We ran r²SCAN+rVV10 on a freestanding (001)-oriented ZrO2 thin film 12 cation layers thick, cut from the ferroelectric orthorhombic Pca2_1 phase (polarized along c, with F⁻ adsorbates on the positive surface and fluorine substituted for oxygen on the negative, each at a coverage of 1 per 27 Å²) (remark: not checked against measurements) and found that its surface stress along the cell's 5.06 Å edge (positive if tensile) is 2.30 N/m, its surface stress perpendicular to the cell's 5.06 Å edge (positive if tensile) is -0.11 N/m and its magnitude of the shear surface stress along the cell's 5.06 Å edge is 2.34 N/m.
We ran r²SCAN+rVV10 on a free-standing (001) slab of tetragonal (P42/nmc) Hf0.5Zr0.5O2 with 2 cation layers (hafnium and zirconium occupying alternate planes, nothing adsorbed, symmetry not allowed to lower, indexed using cell edges of 3.6, 3.6 and 5.2 Å) (remark: not checked against measurements; keeps its phase only while its symmetry is held) and found that its surface stress along the cell's 5.06 Å edge (positive if tensile) is 1.77 N/m, its surface stress perpendicular to the cell's 5.06 Å edge (positive if tensile) is 1.66 N/m and its magnitude of the shear surface stress along the cell's 5.06 Å edge is 5.65 N/m.